Computed values

* Cd4AsPCl2 (space group Pm), (1+1) SL: PBE E_f -0.4 eV per atom
* SnO2, 2D sheet, 180°-twisted bilayer, O-on-Sn stacking: HSEsol (remark: doubtful) IP 9.5 eV